Compound, Symmetry, System, Method, Remark, Formation energy E_f [eV]
Y4AgSeS2, P2/m, "neutral Ag-on-Se antisite, 32-atom cell, from the pure elements", DFT-LDA, doubtful: it includes the strain energy of another functional's geometry, 3.43
Ba5Sb3, P63/mcm, "neutral antimony interstitial (Sb_i), Sb-rich case, periodic cell with 32 atoms", hybrid DFT (HSE06), doubtful: it includes the strain energy of another functional's geometry, -1.70
SrGd2Al2O7, I4/mmm, "neutral vacant gadolinium site (Va_Gd), 48-atom supercell, elemental reference states", SevenNet-l3i5+D3(BJ) (machine-learned potential), -, 11.92
BaLaMn2S5, P4/mmm, "neutral sulfur-on-manganese antisite defect (S_Mn), 36-atom supercell, elemental reference states", r2SCAN+rVV10, not the ground state; doubtful, 2.93
K4PtP2, R-3m, "neutral vacant phosphorus site (Va_P), 28-atom supercell, elemental reference states", r2SCAN+SOC, -, 2.12
AgInGa2, P4/mmm, "neutral gallium-on-silver antisite defect (Ga_Ag), 32-atom supercell, elemental reference states", SevenNet-0 (machine-learned potential), -, 0.11
Sr3Ga8, P-1, "neutral Ga vacancy (site 2 of 4), 44-atom cell, Ga-rich", r2SCAN+SOC, doubtful: it includes the strain energy of another functional's geometry, 1.99
ScTaAl4, F-43m, "neutral scandium-on-aluminum antisite defect (Sc_Al), 24-atom supercell, elemental reference states", DFT (PBEsol), -, 1.37
Hf5CN4, I4/mmm, "neutral vacant hafnium site (Va_Hf) (next to 4 C and 2 N), 50-atom supercell, elemental reference states", hybrid DFT (HSE06), doubtful: it includes the strain energy of another functional's geometry, 5.19
ordered InAs0.25Sb0.75, Pm, "neutral antimony interstitial (Sb_i), 32-atom supercell, elemental reference states", vdW-DF-cx, doubtful: it includes the strain energy of another functional's geometry, 2.05
KTlS, P21/m, "neutral potassium-on-thallium antisite defect (K_Tl), 36-atom supercell, elemental reference states", DFT (PBEsol), -, -0.90
RhAuCu2, P4/mmm, "neutral rhodium-on-gold antisite defect (Rh_Au), 32-atom supercell, elemental reference states", DFT (PBEsol), -, 0.63
Sr2Ir3AgGe4, C222, "neutral vacant iridium site (Va_Ir) (4-fold site), 30-atom supercell, elemental reference states", r2SCAN+SOC, doubtful: it includes the strain energy of another functional's geometry, 0.50
ordered PbSn4Se2.5Te2.5, P1, "neutral vacant lead site (Va_Pb) (next to 5 Se and 1 Te), 40-atom supercell, elemental reference states", DFT (PBEsol), -, 0.99
SrScCuTe3, Cmcm, "neutral vacant copper site (Va_Cu), 36-atom supercell, elemental reference states", DFT (r2SCAN), -, 0.37
LaRu2In2B, P4/mmm, "neutral He interstitial, 24-atom cell, from the pure elements", DFT (PBEsol), -, 1.79